formula & theory & remark & Φ$_{Bn}$ [eV] & Φ$_{Bp}$ [eV] \\
\hline
6H-SiC (000$\bar{1}$) covered by HfGa$_{3}$ & r2SCAN with HSE06 band edges & this method failed its lab check & 1.33 & 1.58 \\